Computed values

[r²SCAN+rVV10] Zr4FeNi (space group I422), Cu substituting for Ni, 1 in 4: N(E) within ~0.4 eV of EF = 1.084 states/eV per atom
[PBEsol] CoPt3 (space group Pm-3m), Ti substituting for Co, 1 in 8: ΔE_sub = -3.19 eV
[PBEsol] Ir₅Rh₄ (space group Immm), (001)-oriented surface, 17.1 Å thick: N(E) within ~0.2 eV of EF = 1.124 states/eV per atom
[r2SCAN] NiAs-type MgTe (space group P63/mmc), P substituting for Te, 1 in 24: cell parameter a = 4.189 Å, unit-cell parameter c = 6.850 Å, average nearest-neighbor distance at the 6-coordinate dopant site = 2.658 Å, volume change per atom = -1.130 %
[HSE06] infinite-layer CaCuO₂, molybdenum-for-copper substitution (Mo_Cu), 1 out of 8: N(E) within ~0.4 eV of EF = 0.124 states/eV per atom
[r²SCAN+SOC] CHfTi₂ (space group Cmmm), (100)-oriented surface, 9.2 Å thick: surface energy σ = 1.98 J m⁻²
[HSE06] Ga₉Mg₂Zn (space group P4/mmm), tin-for-gallium substitution (Sn_Ga) (site 3 of 4), 1 out of 18: N(E) within ~0.4 eV of EF = 0.296 states/eV per atom
[OFR2] GaInNb₂O₈ (space group P2): mean atomic volume = 11.3 Å^3/atom
[PBEsol] Pt₃Rh₂ (space group I4/mmm), (110)-oriented surface, 3.9 Å thick: calculated VBM–CBM gap = 0.00 eV
[HSE06] Cl₂FrI (space group R3̄m): mean atomic volume = 39.2 Å^3/atom
[r²SCAN+rVV10] Ge₂PtRh (space group Pmn2₁), ruthenium-for-rhodium substitution (Ru_Rh), 1 out of 8: N(E) within ~0.4 eV of EF = 0.217 states/eV per atom
[PBEsol] Sc2Co3Si (space group P63/mmc), In substituting for Si, 1 in 6: N(E) within ~0.4 eV of EF = 1.013 states/eV per atom
[HSE06] Cu₂MoTi₃ (space group P4/mmm), (110)-oriented surface, 4.4 Å thick (remark: doubtful: it includes the strain energy of another functional's geometry): surface energy σ = 2.02 J m⁻²
[r2SCAN] Zr3InN2 (space group P63/mmc): cell parameter a = 3.259 Å, unit-cell parameter c = 20.36 Å
[PBEsol+SOC] Br₆K₂V (space group Fm3̄m), neutral vanadium monovacancy (v_V), 36-atom simulation cell: N(E) within ~0.4 eV of EF = 0.818 states/eV per atom, total magnetic moment per cell = 1.875 Bohr magnetons, maximum local spin moment = 0.703 Bohr magnetons, magnitude of the largest atomic orbital magnetic moment = 0.085 Bohr magnetons
[PBEsol] Nb₄Rh (space group R3̄m) (remark: without LO-TO splitting): top zone-centre optical mode = 233 cm-1
[r2SCAN] Ra2PbTeO6 (space group Fm-3m), (110) surface, 9.2 Å film: surface energy σ = 0.79 J m⁻²
[rev-vdW-DF2] Ge₂Sn (space group I4̄m2), aluminum-for-germanium substitution (Al_Ge) (next to 4 Sn), 1 out of 20: N(E) within ~0.4 eV of EF = 0.161 states/eV per atom
[r2SCAN] V3CrAl2C2 (space group P3m1), (11-20) surface, 7.2 Å film: N(E) within ~0.2 eV of EF = 0.650 states/eV per atom
[LDA] Cd₃HgS₈Zn₄ (space group Pm), indium-for-cadmium substitution (In_Cd) (site 3 of 3), 1 out of 6 (remark: doubtful: it includes the strain energy of another functional's geometry): ΔE_sub = 0.72 eV
[LDA] Ag₂BaGe₂, slab model of the (100) surface, ~9 Å thick, outermost Ag replaced by Cu: N(E) within ~0.2 eV of EF = 0.444 states/eV per atom
[HSE06] AuCu₃Li₁₆ (space group I4/m) (remark: doubtful: it includes the strain energy of another functional's geometry): mixing enthalpy with respect to I4/m AuLi₄ and I4/m CuLi₄ = 0.010 meV per atom
[HISS+SOC] Au₂BaBiIn (space group I4̄m2), (100)-oriented surface, 7.0 Å thick (remark: doubtful: it includes the strain energy of another functional's geometry): surface energy σ = 0.59 J m⁻²
[LDA] IrTe₆V₂ (space group C2/m), (110)-oriented surface, 7.7 Å thick: calculated VBM–CBM gap = 0.00 eV